Calculated properties

crystal; symmetry; system; theory; remark; result
ZnSbI; Cmcm; -; rVV10; -; mean atomic volume 34.8 A^3/atom
Mo4Mn5CrFe2; C2/m; -; DFT-HSE06; doubtful: it includes the strain energy of another functional's geometry; ΔEf 1.26 eV atom⁻¹
CaAu3Zn3; P6_3/m; -; PET-OMat-S (machine-learned potential); -; mean atomic volume 18.9 A^3/atom
Ag5Cu2Al7; P-6m2; Si substituting for Al (site 1 of 4), 3.57% Si; DFT-HSE06; doubtful: differences from other cells or methods may come from unequal k-meshes, smearings or other settings; DOS near EF (about ±0.4 eV) 0.213 states/eV per atom
Lu8O8H5F3; R3m; -; DD-RSH-CAM+SOC; -; calculated E_gap 6.37 eV
Ta4W5; P-3m1; -; DFT-PBEsol; -; mean atomic volume 16.4 A^3/atom
Cs2SeS2; Cmc2_1; V_Cs⁰ (site 1 of 2), 40-atom supercell, referenced to the pure elements; mBEEF; doubtful: it includes the strain energy of another functional's geometry; energy of formation 2.76 eV
Hf3NbCN2 (0 1 0) surface; Imm2; 11.3 Å thick film; DFT-HSE06; -; work function 3.07 eV
V2MnBr6; C2/m; -; DFT-r2SCAN; not the ground state; largest on-site spin moment 4.619 Bohr magnetons
HfZrS2Se2; P3m1; -; HSE06+D3(BJ); -; "calculated max. energy gap near EF 1.288 eV; calculated electronic gap between occupied and empty levels 1.288 eV"
Tl2HfBr2I4; C2/m; -; vdW-DF2; doubtful; hole effective mass (harmonic mean over directions) 1.333 m₀
orthorhombic divanadium pentoxide (1 0 0) surface; Pmmn; 8.8 Å thick film; DFT-r2SCAN; -; "avg. NN distance rNN 1.678 Å; z_max − z_min of the slab's atomic positions 7.811 Å; minimum interatomic distance 1.572 Å"
V2Pd (1 0 0) surface; P4/nmm; 7.4 Å thick film; PBEsol+DMFT; -; "maximum dynamically screened moment of a d shell in the paramagnetic state 1.937 Bohr magnetons; maximum short-time (τ = 0) d-shell moment 2.636 Bohr magnetons"
V3C (1 1 0) surface; Cmcm; 8.4 Å thick film; optB88-vdW; -; DOS near EF (about ±0.2 eV) 0.776 states/eV per atom
Y2RhPt5; Pbam; Pt_Rh⁰, periodic cell with 32 atoms; DFT-r2SCAN; -; "average outward breathing displacement of the defect's nearest neighbours 0.013 Å; maximum displacement of a host atom from its unrelaxed position 0.021 Å"
Ba3In5; P6_3/mmc; V_In⁰ (10-fold site), in the barium-rich limit, using a cell of 32 atoms; DFT-PBEsol; -; energy of formation 0.74 eV
SnGeSe4; C2/c; -; N12; doubtful: the gap is so narrow that the bands may be inverted; average electron effective mass 0.35 m₀
LiLa2FeO6; R-3; -; vdW-DF-cx; not the ground state; largest on-site spin moment 2.261 Bohr magnetons
W3Si5C8; Pm; neutral C vacancy (site 8 of 8), 64-atom cell; optPBE-vdW; doubtful: the result may owe much to the strain of another method's geometry; DOS near EF (about ±0.4 eV) 0.354 states/eV per atom
Ru2OsP12; P1; -; PET-OMAD-S (machine-learned potential); -; "Voigt–Reuss–Hill shear modulus 94.30 GPa; Young's modulus E in the Hill approximation 234.9 GPa; largest normal-mode wavenumber at the simulation cell's Brillouin-zone center 520.1 cm^-1; mixing energy relative to OsP4 and RuP4 in the P-1 structure 0.077 meV atom⁻¹; Poisson's ratio (Voigt–Reuss–Hill average) 0.245; polycrystalline longitudinal elastic wave velocity vl 7.124 km/s"
SrLa2Sn2; P4/mbm; Pb_Sn, substitution level 1/12; BEEF-vdW; -; DOS near EF (about ±0.4 eV) 0.849 states/eV per atom
FeSeS; P213; (001) surface, 5.5 Å film; DFT (LDA); -; electron affinity (EA) 4.73 eV
cadmium diarsenide (CdAs2); P4_12_12; (0 0 1) facet, 20.6 Å thick film; HISS; -; E_vac − E_VBM 5.08 eV
AlGaSn2Te2; P2/m; -; rVV10; -; bulk modulus B 28 GPa